C15 ZrZn₂, (100) surface, top layer 2 Zn, then Zr | r2SCAN meta-GGA | work function 4.23 eV
rhombohedral Sr₃ZnRhO₆ (space group R-3c, No. 167), (10-11) surface, top layer Sr, then O | r2SCAN meta-GGA | work function 2.92 eV
C15 ScAl₂, (110) surface, top layer ScAl, then Al | r2SCAN meta-GGA | work function 3.52 eV
Ni2TaGa (space group Fm-3m), (110) surface, ending in Ni2TaGa over Ni2TaGa | r2SCAN meta-GGA | work function 4.54 eV
cubic SrPdSi (space group P2₁3, No. 198), (111) surface, top layer half a layer of Sr, then Pd | r2SCAN meta-GGA | work function 3.65 eV
monoclinic Ni₃P₂ (space group C2/m, No. 12), (100) surface, top layer half a layer of Ni, then P | r2SCAN meta-GGA | work function 4.96 eV
tetragonal Nb₅Mn₄P₄ (space group I4/m, No. 87), (110) surface, top layer NbMnP, then P | r2SCAN meta-GGA | work function 3.68 eV
LuAgPb (space group P-62m), (0001) surface, ending in Lu3Pb over Ag3Pb2 | r2SCAN meta-GGA | work function 3.88 eV
tetragonal PrMn₄Al₈ (space group I4/mmm, No. 139), (100) surface, top layer PrAl₄, then Al | r2SCAN meta-GGA | work function 4.04 eV
hexagonal Ca₃Mg₃In₂Ga (space group P-62m, No. 189), (11-21) surface, top layer half a layer of Ga, then half a layer of Mg and 2 In | r2SCAN meta-GGA | work function 3.70 eV
L12 Mn3Ge (space group Pm-3m), (100) surface, ending in Ge over Mn | r2SCAN meta-GGA | work function 4.25 eV
tetragonal LaPtGa₂Ge (space group I4mm, No. 107), (101) surface, top layer Ga, then Ge | r2SCAN meta-GGA | work function 4.56 eV
tetragonal Zr₃Ga₂ (space group P4/mbm, No. 127), (110) surface, top layer Zr, then 2 Zr | r2SCAN meta-GGA | work function 3.87 eV
gamma′-Fe4N (space group Pm-3m), (110) surface, ending in 2 Fe over Fe2N | r2SCAN meta-GGA | work function 3.95 eV
NaAg2 (space group Fd-3m), (111) surface, ending in Ag over Na | r2SCAN meta-GGA | work function 3.45 eV
tetragonal W₃Mo (space group P4/mmm, No. 123), (110) surface, top layer WMo, then 2 W | r2SCAN meta-GGA | work function 3.96 eV